First-principles data

compound & system & method & remark & result \\
\hline
amorphous In-Ga-Zn oxide (In:Ga:Zn = 1:1:4) & In atom (bonded to 5 O; 2.85 Å from the defect) at interstitial H (charge -1; as a hydroxyl; nearest metals Zn at 2.3 Å, Zn at 2.7 Å, Zn at 2.7 Å, Ga at 2.8 Å and In at 2.8 Å) & DFT (r2SCAN) & such values missed their lab check, which had only other elements; a learned potential made the glass; metals trap two of the electrons, and in HSE06 such forms are almost never as stable as charge +1; includes a lasting rearrangement of the glass & ¹¹⁵In quadrupolar coupling constant C_Q -207 MHz; asymmetry parameter η of the electric field gradient tensor 0.71 \\
vitreous GeSe$_{2}$ & one Xe atom, at one cell's bottleneck, centred 2.5 Å from the nearest atom of the undisturbed glass, closest contact Xe to Se 3.16 Å, at the transition state & r²SCAN+rVV10 & a learned potential made the glass; the top is approximate, as no saddle converged & largest harmonic wavenumber of the guest species with the host immobilized 110 1/cm; 2nd highest harmonic frequency of the guest (host atoms fixed) 70 1/cm \\